Calculations on ordered AlAs0.375P0.125Sb0.5 (space group R3m, #160) with rSCAN (remark: doubtful: it includes the strain energy of another functional's geometry) yield an energy of mixing ΔE_mix (reference states: Al2AsSb and Al2PSb, both in space group R3m) of 1.054 meV/atom.
With HSE06 hybrid DFT, we obtain for Al6AsP2Sb3 (space group Cm, #8) (remark: doubtful: it includes the strain energy of another functional's geometry) an energy of mixing ΔE_mix (reference states: Al2AsSb and Al2PSb, both in space group R3m) of -0.501 meV/atom.
Calculations on ordered AlAs0.25P0.25Sb0.5 (space group Pm, #6) with DFT (PBE) (remark: doubtful: it includes the strain energy of another functional's geometry) yield an energy of mixing ΔE_mix (reference states: Al2AsSb and Al2PSb, both in space group R3m) of 1.516 meV/atom.